{"compound": "Li2ZnThTe4", "space_group": "#10", "method": "PBEsol", "mean electron effective mass [m_e]": 0.39}
{"compound": "Zn2Cd2SeS2Te", "space_group": "Cm", "method": "r²SCAN", "mean electron effective mass [m_e]": 0.15}
{"compound": "SrLiSF", "space_group": "P4/nmm", "method": "r²SCAN", "mean electron effective mass [m_e]": 0.56}
{"compound": "Th4N4BrF3", "space_group": "#107", "method": "EV93", "mean electron effective mass [m_e]": 1.17}
{"compound": "NaBaAgHfSe4", "space_group": "#82", "method": "HISS", "remark": "doubtful", "mean electron effective mass [m_e]": 0.60}
{"compound": "BaCa2Bi2", "space_group": "#164", "method": "HSE06", "remark": "doubtful", "mean electron effective mass [m_e]": 0.47}
{"compound": "Cd2Hg2ZnS5", "space_group": "#160", "method": "r2SCAN+D3(BJ)-ATM+SOC", "mean electron effective mass [m_e]": 0.09}
{"compound": "AlNbO4 (aluminum niobate)", "space_group": "#30", "method": "r²SCAN", "remark": "doubtful", "mean electron effective mass [m_e]": 3.25}
{"compound": "LiCu2PSe4", "space_group": "I-42m", "method": "HLE17", "remark": "doubtful", "mean electron effective mass [m_e]": 0.31}
{"compound": "SrSiNb2O8", "space_group": "#12", "method": "LDA", "mean electron effective mass [m_e]": 1.62}
{"compound": "SrSnSO6", "space_group": "#149", "method": "HSE06", "mean electron effective mass [m_e]": 0.43}
{"compound": "Be2ZnCdSe4", "space_group": "#82", "method": "PBEsol", "mean electron effective mass [m_e]": 0.17}